Calculated properties

PET-OMat-S (machine-learned potential) gives orthorhombic MnPBr(100) surface (Pca2_1) (11.7 Å thick layer) (remark: not the ground state) a surface energy per unit area of -0.2 J m-2.

SevenNet-l3i5+D3(BJ) (machine-learned potential) gives the (110) surface of fluorite-type SrCl2 (Fm-3m) (7.3 Å film) a surface energy per unit area of 0.4 J m-2.

r2SCAN predicts that B32 ZnLi(111) surface (14.2 Å thick layer) (remark: doubtful: it includes the strain energy of another functional's geometry) has a surface energy per unit area of 0.7 J m-2.

r2SCAN predicts that α-quartz silicon dioxide(10-10) surface (5.7 Å thick layer) has a surface energy per unit area of 2.2 J m-2. In the lab, the (10-10) surface of SiO2 (P3121) shows a surface energy of 1.03 J/m² (quartz, single crystal, (10-10) face, fracture surface energy, may include dissipation, double cantilever beam cleavage).

PBEsol gives the (010) surface of Ga4PAsSb2 (Cm) (6.2 Å film) a surface energy per unit area of 0.6 J m-2.

WC predicts that monoclinic NiCoGeSi(100) surface (P2_1) (13.7 Å thick layer) (remark: doubtful: it includes the strain energy of another functional's geometry) has a surface energy per unit area of 1.1 J m-2.

SevenNet-0 (machine-learned potential) predicts that the (110) surface plane of orthorhombic TiVGe4 (titanium vanadium germanide) (F222) (4.3 Å thick layer) has a surface energy per unit area of 0.8 J m-2.

PET-MAD-S 1.6+D3(BJ) (machine-learned potential) predicts that the (11-20) surface plane of rhombohedral BaCaF4 (barium calcium fluoride) (R-3m) (4.1 Å thick layer) has a surface energy per unit area of 0.5 J m-2.

PET-OMat-S (machine-learned potential) predicts that the (11-20) surface of InAuNiSn (P3m1) (4.1 Å film) has a surface energy per unit area of 0.7 J m-2.

MACE-MPA-0 (machine-learned potential) predicts that the (110) surface plane of tetragonal ZrTi2N3 (zirconium titanium nitride) (I4/mmm) (8.8 Å thick layer) has a surface energy per unit area of 1.3 J m-2.

MACE-MPA-0 (machine-learned potential) gives the (010) surface plane of monoclinic TaNbO5 (tantalum niobium oxide) (P2_1/m) (9.6 Å thick layer) a surface energy per unit area of 0.7 J m-2.

PBEsol gives beta-tin-type indium(III) antimonide(100) surface (I-4m2) (17.4 Å thick layer) a surface energy per unit area of 0.5 J m-2.

PBEsol gives CsCl-type iron rhodium(110) surface (10.5 Å thick layer) a surface energy per unit area of 2.2 J m-2.

LDA predicts that rhombohedral Y-Ag-Hg-In compound Y4AgHg2In(11-20) surface (R-3m) (10.3 Å thick layer) (remark: doubtful: it includes the strain energy of another functional's geometry) has a surface energy per unit area of 1.3 J m-2.

PBEsol predicts that rhombohedral Ag-Al compound AgAl4(10-11) surface (R-3m) (5.0 Å thick layer) has a surface energy per unit area of 1.0 J m-2.

PBE+D3(BJ) predicts that the (100) surface of InAlO3 (C2/m) (6.3 Å film) (remark: doubtful: it includes the strain energy of another functional's geometry) has a surface energy per unit area of 0.6 J m-2.

RPBE predicts that cubic Nb-Mo compound NbMo(110) surface (Pm-3m) (9.1 Å thick layer) (remark: doubtful: it includes the strain energy of another functional's geometry) has a surface energy per unit area of 2.5 J m-2.

PBE gives rutile vanadium(IV) oxide(100) surface (P4_2/mnm) (4.6 Å thick layer) a surface energy per unit area of 0.6 J m-2.

PET-OMat-S (machine-learned potential) gives monoclinic Mo2SiGe(100) surface (P2_1) (14.8 Å thick layer) a surface energy per unit area of 1.8 J m-2.

LAK gives the (010) surface plane of monoclinic In2GaAlAs4 (indium gallium aluminum arsenide) (Cm) (4.2 Å thick layer) (remark: doubtful: it includes the strain energy of another functional's geometry) a surface energy per unit area of 0.5 J m-2.

LDA gives the (110) surface of zinc-blende GaN (F-43m) (4.8 Å film) (remark: doubtful: it includes the strain energy of another functional's geometry) a surface energy per unit area of 2.4 J m-2.

PBEsol predicts that the (101) surface plane of tetragonal BaCu2As2 (barium copper arsenide) (I4/mmm) (3.9 Å thick layer) has a surface energy per unit area of 0.7 J m-2.

MACE-MPA-0 (machine-learned potential) predicts that monoclinic Al3BP4(010) surface (Cm) (9.3 Å thick layer) has a surface energy per unit area of 0.6 J m-2.

PBEsol predicts that the (010) surface of ZrPtSi (Pnma) (7.8 Å film) (remark: doubtful: it includes the strain energy of another functional's geometry) has a surface energy per unit area of 2.5 J m-2.